Formula & System & Theory & Remark & ¹⁷O C_Q [MHz] \\
\hline
amorphous InGaZnO4 & O atom (bonded to 2 In and 1 Ga; to 3 In and 1 Ga without the defect; 3.59 Å from the defect) at interstitial H (charge -1; as a hydroxyl; nearest metals Ga at 2.5 Å, Ga at 2.7 Å, In at 2.7 Å, Zn at 2.7 Å and Ga at 2.8 Å) & HSE06 on r²SCAN geometries & such values missed their lab check; a learned potential made the glass; it may ionize in a larger cell; metals trap two of the electrons, and in HSE06 such forms are almost never as stable as charge +1; includes a lasting rearrangement of the glass & 5.26 \\